Simulation summary

compound; space group; system; method; result; measured
PtIrSi2; Pmn21; -; PBEsol; "lattice parameter a 3.543 angstrom; lattice constant b 5.428 angstrom; lattice parameter c 6.031 angstrom; density 12.70 g cm⁻³; mean nearest-neighbour (NN) spacing 2.404 angstrom; shortest Pt nearest-neighbour distance 2.402 angstrom"; -
NaReO₄; I4₁/a; (001)-plane biaxial strain: +2.4%; PBEsol; "lattice parameter a 5.512 angstrom; lattice parameter c 11.32 angstrom; density 5.273 g cm⁻³; mean nearest-neighbour (NN) spacing 1.873 angstrom; shortest O nearest-neighbour distance 1.752 angstrom; longest O bond length in the first coordination shell 1.752 angstrom"; "unstrained NaReO4 (I41/a): density = 5.39 g/cm³ (298 K); unstrained NaReO4 (scheelite type, I41/a): a = 5.36, c = 11.72 Å"
Bi7As3; Cm; -; PBE; "lattice parameter a 8.414 angstrom; lattice constant b 4.334 angstrom; lattice parameter c 17.94 angstrom; density 8.607 g cm⁻³; mean nearest-neighbour (NN) spacing 2.873 angstrom; β (conventional cell) 95.41 deg"; -
R8 Ge; R-3; -; PBEsol; "lattice parameter a 9.865 angstrom; lattice parameter c 5.859 angstrom; density 5.862 g cm⁻³; mean nearest-neighbour (NN) spacing 2.485 angstrom"; Ge (cubic, Fd-3m): density = 5.323 g/cm³ (298 K)